Calculated properties

## an antiparallel bilayer of CdI2-type ZnCl2 on H-MoTe2 in AbA BaC stacking, sites lettered from the bottom, anions in capitals, strained to a common lattice
LDA results
remark: not checked against measurements
vacuum-aligned VBM (upper-side vacuum): -4.999 eV
E_CBM − E_vac (top side): -3.741 eV

## stack of 7 MoS2 monolayers arranged as AbA BcB CaC AbA BcB CaC AbA, sites lettered from the bottom, anions in capitals
HSE06 on r2SCAN+rVV10 geometries results
remark: not checked against measurements
zone-center VBM energy with the top-side vacuum level set to zero: -5.831 eV
VBM weight on layer 1 from the bottom: 0.00 %
VBM weight on layer 2 from the bottom: 0.00 %
VBM weight on layer 3 from the bottom: 3 %
VBM weight on layer 4 from the bottom: 12 %
VBM weight on layer 5 from the bottom: 32 %

## a 5-layer stack of BN in Ab Ca Ac Cb Bc stacking, sites lettered from the bottom, anions in capitals
optB86b-vdW results
remark: not checked against measurements
vacuum-aligned VBM (upper-side vacuum): -5.882 eV
E_CBM − E_vac (top side): -1.689 eV

## a 4-layer stack of WSi2N4 in AbBcBbA BcCaCcB CaAbAaC AbBcBbA stacking, sites lettered from the bottom, anions in capitals
HSE06 on r2SCAN+rVV10 geometries results
remark: not checked against measurements
zone-center VBM energy with the top-side vacuum level set to zero: -5.161 eV
VBM weight on layer 1 from the bottom: 90 %
VBM weight on layer 2 from the bottom: 9 %
VBM weight on layer 3 from the bottom: 0.00 %
VBM weight on layer 4 from the bottom: 0.00 %
CBM at K vs. vacuum (top surface): -2.824 eV

## bilayer of α-In2Se3 (fourfold side down) in AbBcA BaAcB stacking, sites lettered from the bottom, anions in capitals
optB86b-vdW results
remark: not checked against measurements; rough, as the gap is nearly or fully closed; a layer's own planes slip at some shifts, so it may keep its form only by symmetry
vacuum-aligned VBM (upper-side vacuum): -6.443 eV
E_CBM − E_vac (top side): -6.464 eV

## monolayer SnSe2 on a polar monolayer of CuInP2Se6, √3×√3 on 1×1 cells, rotated by 30°, the polar layer strained to fit, the polar layer's dipole away from SnSe2, which lies on its side without the Cu
rev-vdW-DF2 results
remark: not checked against measurements
vacuum-aligned VBM (upper-side vacuum): -6.161 eV
E_CBM − E_vac (top side): -5.548 eV

## antiparallel bilayer of CdI2-type PbCl2 on InSe in AbbA CbA stacking, sites lettered from the bottom, anions in capitals, strained to a common lattice
rev-vdW-DF2 results
remark: not checked against measurements
vacuum-aligned VBM (upper-side vacuum): -5.973 eV
E_CBM − E_vac (top side): -4.768 eV

## ML InSe atop polar ML α-In2Se3, 1×1 on 1×1 cells, the polar layer strained to fit, the polar layer's dipole away from InSe, which lies on its sixfold side
rev-vdW-DF2 results
remark: not checked against measurements
vacuum-aligned VBM (upper-side vacuum): -5.959 eV
E_CBM − E_vac (top side): -5.495 eV

## a 5-layer stack of InSe in AbbA BccB AbbA BccB AbbA stacking, sites lettered from the bottom, anions in capitals
rev-vdW-DF2 with spin-orbit coupling results
remark: not checked against measurements
valence band maximum with respect to the top-side vacuum level, at 0.12 of the Γ→K distance: -5.557 eV
VBM weight on layer 1 from the bottom: 12 %
VBM weight on layer 2 from the bottom: 23 %
VBM weight on layer 3 from the bottom: 30 %
VBM weight on layer 4 from the bottom: 23 %
VBM weight on layer 5 from the bottom: 12 %

## van der Waals heterostructure of monolayer SnS2 on polar monolayer Ga2S3 (α-In2Se3 structure), 1×1 on 1×1 cells, the polar layer strained to fit, the polar layer's dipole towards SnS2, which lies on its fourfold side
rev-vdW-DF2 results
remark: not checked against measurements
vacuum-aligned VBM (upper-side vacuum): -5.788 eV
E_CBM − E_vac (top side): -5.442 eV

## α-In2Se3-structured In2S3 single layer, at -1% biaxial strain, relaxed from a polar start, fourfold metal below and sixfold above
r²SCAN results
remark: not checked against measurements; another form is lower than the polar one
vacuum-aligned VBM (upper-side vacuum): -7.365 eV
E_CBM − E_vac (top side): -5.711 eV

## an SnS-type monolayer of SnS, at -4% biaxial strain, relaxed from a polar start
r²SCAN results
remark: not checked against measurements
vacuum-aligned VBM (upper-side vacuum): -4.754 eV
E_CBM − E_vac (top side): -3.170 eV

## 1L-MoSe2 on 1L-WSe2 (antiparallel, AbA BaB), sites lettered from the bottom, anions in capitals, strained to a common lattice
optB86b-vdW results
remark: not checked against measurements
vacuum-aligned VBM (upper-side vacuum): -5.280 eV
E_CBM − E_vac (top side): -4.044 eV

## an antiparallel bilayer of PtSe2 in AbC AcB stacking, at -2% biaxial strain, sites lettered from the bottom, anions in capitals
LDA results
remark: not checked against measurements
vacuum-aligned VBM (upper-side vacuum): -5.115 eV
E_CBM − E_vac (top side): -4.654 eV

## 4-layer stack of GaSe in AbbA BccB CaaC AbbA stacking, sites lettered from the bottom, anions in capitals
r2SCAN+rVV10 results
remark: not checked against measurements
valence band maximum with respect to the top-side vacuum level, at 0.07 of the Γ→K distance: -5.514 eV
VBM weight on layer 1 from the bottom: 13 %
VBM weight on layer 2 from the bottom: 34 %
VBM weight on layer 3 from the bottom: 37 %
VBM weight on layer 4 from the bottom: 16 %
zone-center conduction-band minimum (CBM) measured from the upper-surface vacuum level: -3.808 eV

## monolayer H-MoTe2 on a polar monolayer of α-In2Se3, 2×2 on √3×√3 cells, rotated by 30°, the polar layer strained to fit, the polar layer's dipole away from H-MoTe2, which lies on its sixfold side
rev-vdW-DF2 with spin-orbit coupling results
remark: not checked against measurements; rough, as the gap is nearly or fully closed
valence band maximum relative to the vacuum above (at K in the supercell's folded zone): -4.965 eV
VBM weight on layer 1 from the bottom: 1 %
VBM weight on layer 2 from the bottom: 99 %
conduction band minimum at the supercell Γ point relative to the vacuum level above: -5.098 eV
proportion of the conduction-band-edge state localised in layer 1 from the bottom: 73 %
proportion of the conduction-band-edge state localised in layer 2 from the bottom: 27 %